First-principles data

GGA-PBEsol gives Y3Fe2In (No. 123) a net spin moment of 0.47 μB/atom.